{"compound": "amorphous SiO2 with 4.1 OH per nm²", "system": "MoO2Cl2 adsorbed on a full inhibitor layer of 2,2,6,6-tetramethyl-3,5-heptanedione (enol) (bound by Hthd + OH* → C11H19O2* + H2O; 1.4 per nm²), 1.45 nm² cell", "method": "r2SCAN+rVV10", "remark": "one patch of a glass that a learned potential made; the reference layer relaxed to a lower form; the slab has a lower form", "d_min(Mo_molecule–O_surface) [Å]": 2.31, "z-position of the precursor Mo relative to the top heavy atom of the undisturbed layer [Å]": -2.3, "Bader charge of the adsorbate [e]": -0.09}